Simulation summary

When magnesium telluride (MgTe) (Fm3̄m) is calculated with HSE06@PBE, the calculated energy gap is 1.1 eV. Experiment gives MgTe (phase not stated) a band gap of 3.6 eV.